Q: What does r2SCAN+rVV10//rev-vdW-DF2 give for the reaction C2H2* → 2 CH* on Ru(10-11) (remark: not checked against measurements)?
A: The reaction energy (each species adsorbed separately) is -1.32 eV.